Calculated properties

Task: estimate the PET-OMat-S (machine-learned potential) result for A15 V3Ga in Pm-3n.
Answer: lowest optical phonon frequency at Γ (imaginary shown as negative) 99.32 cm-1

Q: What does DFT-PBEsol give for PdNiGe in P4/nmm, no. 129 (+1.5% uniaxial strain along [110])?
A: The lowest optical phonon frequency at Γ (imaginary shown as negative) is 95.45 cm-1.

Task: estimate the PET-OMAD-S (machine-learned potential) result for AlB2-type HfB2 in P6/mmm (-3% uniaxial strain along [11-20]).
Answer: lowest optical phonon frequency at Γ (imaginary shown as negative) 408.0 cm-1

Task: estimate the PET-MAD-S 1.6 (machine-learned potential) result for MgAg2Al2 in C2/m, no. 12 (+2.4% biaxial strain in the (001) plane).
Answer: lowest optical phonon frequency at Γ (imaginary shown as negative) 71.17 cm-1

Task: estimate the DFT (LDA) result for Ge3C in C2/m, no. 12.
Answer: lowest optical phonon frequency at Γ (imaginary shown as negative) 64.54 cm-1

Q: What does rVV10 give for TiMo3S4Te4 in P3m1?
A: The lowest optical phonon frequency at Γ (imaginary shown as negative) is 14.31 cm-1.

Task: estimate the DFT-r2SCAN result for TlGeI3 in R-3, no. 148.
Answer: lowest optical phonon frequency at Γ (imaginary shown as negative) 14.12 cm-1

Task: estimate the DFT-r2SCAN result for ZnMoN2 in P63mc (+2% biaxial strain in the (10-10) plane).
Answer: lowest optical phonon frequency at Γ (imaginary shown as negative) 63.22 cm-1